Calculated properties

Compound; System; Theory; Remark; Result
H/Si(110) at a coverage of one H on every top-layer Si atom; etch step (*Si)(*SiH)2Si• + HCl(g) → (*Si)(*SiH)2SiCl + H(g) (the dangling bond taking Cl from HCl), supercell cross-section 1.25 nm²; r2SCAN+rVV10; not checked against measurements; "energy change on adsorption of the intact reactant (negative if bound) -0.22 eV; E(separated products) − E(separated reactants) 0.34 eV"
(0001) surface of β-Si3N4 covered with NH2 (6.0 nm⁻²) and NH (6.0 nm⁻²); "reaction Ta-N-H* + BCl3 → Ta-N-BCl2* + HCl (next cycle's ligand exchange; following N-H* + TaCl5 → N-TaCl4* + HCl and then N-TaCl4* + NH3 → N-TaCl3(NH2)* + HCl and then N-TaCl3(NH2)* + NH3 → N-TaCl2(NH2)2* + HCl and then N-TaCl2(NH2)2* + NH3 → N-TaCl(NH2)3* + HCl and then N-TaCl(NH2)3* + NH3 → N-Ta(NH2)4* + HCl; the grafted Ta is bonded to one NH of the surface), slab area 1.50 nm² per cell"; RPBE//r2SCAN+rVV10; not checked against measurements; "energy change on reactant adsorption (adsorbed minus separated) -1.05 eV; E(separated products) − E(separated reactants) -0.20 eV; reaction energy from separated reactants to separated products at the most favorable site found -0.38 eV; net energy change for adsorption plus surface reaction, starting from separated reactants and excluding product desorption -0.92 eV; volatile by-product desorption energy 0.71 eV"
otherwise hydrogen-passivated GaN(0001) with an in-plane strain of −1.5%; "reaction NH3(g) + CH3* → NH2* + CH4(g) (exchange with a surface group; the molecule's H atom bonds to the surface group's C atom, and the rest of the molecule stays on the surface) at a surface Ga atom, 3/4 ML H, with an H-terminated Ga neighbour, 1.02 nm² supercell"; r2SCAN+rVV10; not checked against measurements; "energy of adsorption before reaction, with negative values for bound states -1.98 eV; energy of reaction between isolated reactants and isolated products -0.82 eV; E_rxn with the gaseous product still adsorbed, relative to the separated reactants -0.68 eV"
α-cristobalite SiO2(101) with a single-silanol density of 4.9 nm⁻²; reaction O-H* + SiH2Me2 → O-SiHMe2* + H2 (first ligand exchange), slab area 1.63 nm² per cell; HSE06-D3(BJ)//r2SCAN+rVV10 with a CCSD(T) cluster correction; not checked against measurements; "energy change on reactant adsorption (adsorbed minus separated) -0.40 eV; E(separated products) − E(separated reactants) -1.31 eV; net energy change for adsorption plus surface reaction, starting from separated reactants and excluding product desorption -1.37 eV; volatile by-product desorption energy 0.06 eV"
hydroxylated anatase TiO2(001), with 4.7 terminal OH per nm²; reaction OH* + H2O2 → OOH* + H2O (surface group's replacement), 1.28 nm² cell; HSE06-D3(BJ)//r2SCAN+rVV10; not checked against measurements; "energy of adsorption before reaction, with negative values for bound states -0.83 eV; energy of reaction between isolated reactants and isolated products 0.11 eV; reaction energy at the most stable site found, from separated reactants to separated products -0.20 eV; E_rxn with the gaseous product still adsorbed, relative to the separated reactants -0.43 eV; energy of desorption of the gaseous product 0.53 eV"
bare wurtzite ZnO(10-10); reaction AlCl3 → AlCl2* + Cl* (dissociative adsorption), slab area 1.34 nm² per cell; r2SCAN+rVV10; not checked against measurements; "energy change on reactant adsorption (adsorbed minus separated) -3.78 eV; relative energy of the product (non-interacting reactants taken as zero) -3.75 eV; ΔE_rxn relative to the separated reactants, best site found -3.97 eV"
bare NiO(100) surface; ligand transfer O* + SF4 → O-SF3* + F*, which hands F to a top Ni atom (originally bonded to 5 O), 1.38 nm^2 surface supercell; ωB97M-V//r2SCAN+rVV10; not checked against measurements; "energy of adsorption before the reaction step (negative if bound) -0.88 eV; energy change from the separated reactants to the product -0.56 eV"
Ir(111) + 0.25 ML O (fcc hollow, 2×2 supercell); reaction Ru(EtCp)2 → Ru(EtCp)* + EtCp* (dissociative adsorption), periodic surface cell, 1.02 nm²; rev-vdW-DF2//r2SCAN+rVV10; not checked against measurements; "energy of adsorption before reaction, with negative values for bound states -1.38 eV; energy change on going from the separated reactants to the product -1.05 eV; energy of the product at the best site found, relative to the separated reactants -1.52 eV"
F-terminated diamond(100)-(2×1) with one F per dimer atom; etch step (*C)2(*CF)CF + F(g) → (*C)(*CF)CF2 + *C• (F• breaking the C-C back bond), 1.01 nm^2 surface supercell; r2SCAN+rVV10; not checked against measurements; "energy of adsorption before the reaction step (negative if bound) -0.09 eV; energy change from the separated reactants to the product 1.49 eV"
Si0.5Ge0.5(100)-(2×1), with one F on each dimer atom; etch step (*Ge)2(*SiF)GeF + F2(g) → (*Ge)(*SiF)GeF2 + *GeF (F2 breaking the Ge-Ge back bond), 1.22 nm^2 surface supercell; RPBE//r2SCAN+rVV10; "not checked against measurements; one random arrangement of the alloy"; energy of adsorption before the reaction step (negative if bound) 0.18 eV
hydroxylated m-ZrO2(-111) with 4.5 bridging OH per nm²; reaction O-H* + Zr(OtBu)4 → O-Zr(OtBu)3* + tBuOH (first ligand exchange), slab area 1.33 nm² per cell; HSE06-D3(BJ)//r2SCAN+rVV10; "not checked against measurements; includes a rearrangement of the surface"; energy change on reactant adsorption (adsorbed minus separated) -3.04 eV
fluorinated (0001)-oriented alpha-phase Al2O3, fluorine areal density 10.2×10¹⁴ cm⁻²; ligand transfer F* + BCl3 → Cl* + BFCl2, which hands Cl to a top Al atom (originally bonded to 2 O and 2 F), 1.37 nm^2 surface supercell; ωB97M-V//r2SCAN+rVV10; "not checked against measurements; the starting site has a lower form"; "energy of adsorption before the reaction step (negative if bound) -0.52 eV; E_rxn, isolated reactants to isolated products -0.44 eV; energy change from the separated reactants to the products as adsorbed, desorption not included -0.81 eV; ΔE_des of the gaseous product 0.36 eV"